Simulation summary

Task: estimate the r²SCAN+rVV10 result for the removal of one surface atom as SiF4(g) on F/Si(100), coverage 10.2 F nm⁻², adsorbed on the clean p(2×2) buckled-dimer reconstruction (1.18 nm² surface cell) (remark: not checked against measurements; a rebuilt layer, which a real surface needn't reach; an upper bound).
Answer: minimum removal energy over the sites sampled, any ligands coming from the surface 3.20 eV

Q: What does r²SCAN+rVV10 give for the removal of one surface atom as SiBr(g) on initially bare Si0.5Ge0.5(100), with buckled dimers (p(2×2)), after adsorbing 1.6 Br per nm² (1.23 nm² cell) (remark: not checked against measurements; an upper bound; one random arrangement of the alloy)?
A: The minimum removal energy over the sites sampled, any ligands coming from the surface is 5.07 eV.

Q: What does r²SCAN+rVV10 give for the removal of one surface atom as GaF3(g) on rearranged form of fluorinated β-Ga2O3(010), with terminal F and bridging F, after replacing 2.9 O per nm² by 2 F each (1.37 nm² cell) (remark: not checked against measurements; a rebuilt layer, which a real surface needn't reach; an upper bound)?
A: The minimum removal energy over the sites sampled, any ligands coming from the surface is 4.06 eV.

Q: What does RPBE//r²SCAN+rVV10 give for the removal of one surface atom as H2O(g) on initially pristine wurtzite ZnO(101̄0) with HCl adsorbed at 3.0 nm⁻² (1.34 nm² surface cell) (remark: not checked against measurements; an upper bound)?
A: The minimum removal energy over the sites sampled, any ligands coming from the surface is 1.68 eV.

Task: estimate the r²SCAN+rVV10 result for the removal of one surface atom as Pt(g) on O-adsorbed Pt(111) (θ = 30.0 O/nm², initially adsorbate-free surface) (0.80 nm² surface cell) (remark: not checked against measurements; a rebuilt layer, which a real surface needn't reach; an upper bound; its electronic state is in doubt; r2SCAN+rVV10's magnetism here may be an artefact).
Answer: minimum removal energy over the sites sampled, any ligands coming from the surface 8.99 eV

Q: What does r²SCAN+rVV10 give for the removal of one surface atom as H2O(g) on rearranged F-containing amorphous HfO₂ after adsorption of 3.3 HF/nm² (1.20 nm² surface cell) (remark: not checked against measurements; a rebuilt layer, which a real surface needn't reach; an upper bound; one patch of a glass that a learned potential made)?
A: The minimum removal energy over the sites sampled, any ligands coming from the surface is 1.52 eV.

Task: estimate the HSE06//r²SCAN+rVV10 result for the removal of one surface atom as TiBr4(g) on anatase-phase TiO₂(101) slab, bare at the start, after O → 2 Br replacement at 5.2 O sites per nm² (1.16 nm² surface cell) (remark: not checked against measurements; a rebuilt layer, which a real surface needn't reach; an upper bound).
Answer: minimum removal energy over the sites sampled, any ligands coming from the surface 2.21 eV

Q: What does rev-vdW-DF2//r²SCAN+rVV10 give for the removal of one surface atom as AlF3(g) on initially clean amorphous Al₂O₃ after adsorption of 14.4 HF/nm² (1.11 nm² surface cell) (remark: not checked against measurements; a rebuilt layer, which a real surface needn't reach; an upper bound; one patch of a glass that a learned potential made; the slab may be too thin)?
A: The minimum removal energy over the sites sampled, any ligands coming from the surface is 2.77 eV.

Q: What does RPBE//r²SCAN+rVV10 give for the removal of one surface atom as GeF2(g) on initially bare Ge(100), with buckled dimers (p(2×2)), after adsorbing 6.3 F per nm² (1.28 nm² cell) (remark: not checked against measurements; an upper bound)?
A: The minimum removal energy over the sites sampled, any ligands coming from the surface is 1.34 eV.

Task: estimate the rev-vdW-DF2//r²SCAN+rVV10 result for the removal of one surface atom as H2O(g) on restructured, hydroxylated h-La₂O₃(0001) surface bearing OH, after uptake of 1.7 HCl molecules per nm² (1.20 nm² surface cell) (remark: not checked against measurements; a rebuilt layer, which a real surface needn't reach; an upper bound).
Answer: minimum removal energy over the sites sampled, any ligands coming from the surface 1.55 eV

Q: What does RPBE//r²SCAN+rVV10 give for the removal of one surface atom as CuI(g) on initially bare Cu(110), after adsorbing 5.6 I per nm² (0.72 nm² cell) (remark: not checked against measurements; an upper bound)?
A: The minimum removal energy over the sites sampled, any ligands coming from the surface is 2.47 eV.

Task: estimate the rev-vdW-DF2//r²SCAN+rVV10 result for the removal of one surface atom as RuO3(g) on O-adsorbed Ru(0001) (θ = 23.8 O/nm², initially adsorbate-free surface) (0.76 nm² surface cell) (remark: not checked against measurements; a rebuilt layer, which a real surface needn't reach; an upper bound; r2SCAN+rVV10's magnetism here may be an artefact).
Answer: minimum removal energy over the sites sampled, any ligands coming from the surface 3.30 eV

Q: What does r²SCAN+rVV10 give for the removal of one surface atom as Ni(g) on N-adsorbed Ni(100) (θ = 16.7 N/nm², initially adsorbate-free surface) (0.96 nm² surface cell) (remark: not checked against measurements; a rebuilt layer, which a real surface needn't reach; an upper bound; its electronic state is in doubt)?
A: The minimum removal energy over the sites sampled, any ligands coming from the surface is 6.24 eV.

Q: What does RPBE//r²SCAN+rVV10 give for the removal of one surface atom as AlF3(g) on AlN(10-10), with one NH2 on each top Al and one H on each top N, after adsorbing 4.3 HF per nm² (0.93 nm² cell) (remark: not checked against measurements; an upper bound)?
A: The minimum removal energy over the sites sampled, any ligands coming from the surface is 6.42 eV.

Q: What does RPBE//r²SCAN+rVV10 give for the removal of one surface atom as CF4(g) on 4H-SiC(0001), with one H on each top Si atom, after replacing 9.2 H per nm² by F (0.98 nm² surface cell) (remark: not checked against measurements; a rebuilt layer, which a real surface needn't reach; an upper bound; on the hexagonally stacked one of this polytype's two terraces)?
A: The minimum removal energy over the sites sampled, any ligands coming from the surface is 13.06 eV.

Task: estimate the r²SCAN+rVV10 result for the removal of one surface atom as InH(g) on H adsorbed on clean InP(110), coverage 2.7 nm⁻² (1.47 nm² surface cell) (remark: not checked against measurements; an upper bound).
Answer: minimum removal energy over the sites sampled, any ligands coming from the surface 4.06 eV

Task: estimate the HSE06//r²SCAN+rVV10 result for the removal of one surface atom as CF(g) on F-adsorbed diamond(100) (θ = 11.9 F/nm², clean starting surface: 2×1, symmetric dimers) (1.01 nm² surface cell) (remark: not checked against measurements; an upper bound; r2SCAN+rVV10's magnetism here may be an artefact).
Answer: minimum removal energy over the sites sampled, any ligands coming from the surface 8.73 eV

Q: What does RPBE//r²SCAN+rVV10 give for the removal of one surface atom as AlI3(g) on I adsorbed on clean NiAl(110), coverage 8.7 nm⁻² (0.92 nm² surface cell) (remark: not checked against measurements; a rebuilt layer, which a real surface needn't reach; an upper bound)?
A: The minimum removal energy over the sites sampled, any ligands coming from the surface is -0.26 eV.

Task: estimate the r²SCAN+rVV10 result for the removal of one surface atom as Al(g) on pristine Al(110) surface (0.90 nm² surface cell) (remark: not checked against measurements; an upper bound).
Answer: minimum removal energy over the sites sampled, any ligands coming from the surface 3.92 eV

Q: What does rev-vdW-DF2//r²SCAN+rVV10 give for the removal of one surface atom as W(g) on initially bare W(110), after adsorbing 4.7 Cl per nm² (0.85 nm² cell) (remark: not checked against measurements; an upper bound)?
A: The minimum removal energy over the sites sampled, any ligands coming from the surface is 9.70 eV.

Task: estimate the RPBE//r²SCAN+rVV10 result for the removal of one surface atom as Ni(g) on (010)-oriented NiSi with a bare surface (Pnma axes, b shorter than a and c) (1.13 nm² surface cell) (remark: not checked against measurements; an upper bound).
Answer: minimum removal energy over the sites sampled, any ligands coming from the surface 5.20 eV

Task: estimate the RPBE//r²SCAN+rVV10 result for the removal of one surface atom as GaCl3(g) on rearranged form of amorphous InGaZnO4 with OH, after adsorbing 6.9 HCl per nm² (1.16 nm² cell) (remark: not checked against measurements; a rebuilt layer, which a real surface needn't reach; an upper bound; one patch of a glass that a learned potential made).
Answer: minimum removal energy over the sites sampled, any ligands coming from the surface 2.44 eV

Q: What does RPBE//r²SCAN+rVV10 give for the removal of one surface atom as GaCl3(g) on (0001)-oriented GaN with OH (θ = 0.75) and H₂O (θ = 0.25) preadsorbed on separate top Ga atoms, plus HCl adsorbed at an areal density of 3.8 × 10¹⁴ cm⁻² (1.05 nm² surface cell) (remark: not checked against measurements; a rebuilt layer, which a real surface needn't reach; an upper bound; the polar slab has an unscreened field; the starting surface has a lower form)?
A: The minimum removal energy over the sites sampled, any ligands coming from the surface is 2.17 eV.

Q: What does HSE06//r²SCAN+rVV10 give for the removal of one surface atom as SiF4(g) on initially bare β-Si3N4(10-10), after replacing 1.5 N per nm² by 3 F each (1.32 nm² cell) (remark: not checked against measurements; a rebuilt layer, which a real surface needn't reach; an upper bound)?
A: The minimum removal energy over the sites sampled, any ligands coming from the surface is 10.01 eV.